α-cristobalite SiO2(101) with 4.9 single silanols per nm², reaction O-H* + O-Mg(C5H5)* → (O)2Mg* + CpH (later ligand exchange; following O-H* + MgCp2 → O-Mg(C5H5)* + CpH; the grafted Mg is bonded to one O and one OH of the surface), 1.63 nm² cell / transition-state theory on RPBE//r²SCAN+rVV10 (remark: r2SCAN+rVV10 missed its lab check on barriers; a lower path may exist; may be largely strain) / log₁₀[k(100 °C)/s⁻¹] for the barrier-crossing step: 7.3 / log₁₀[k(200 °C)/s⁻¹] for the barrier-crossing step: 8.4 / log₁₀[k(300 °C)/s⁻¹] for the barrier-crossing step: 9.1 / log₁₀[k(400 °C)/s⁻¹] for the barrier-crossing step: 9.7